DFT results

Calculations on the etch step *RuO2 + *Cl → RuO2Cl(g) (the Ru is an adatom, and takes Cl from the terrace) on Ru(0001) with a terrace Cl coverage of 6.0 nm⁻² (1.01 nm² surface cell) with r2SCAN+rVV10 (remark: not checked against measurements; the open-shell product is less sure) yield a reaction energy to the separated products of 4.15 eV, a product desorption energy of 3.71 eV and a desorption energy of the gaseous product from its lowest adsorbed form found of 4.24 eV.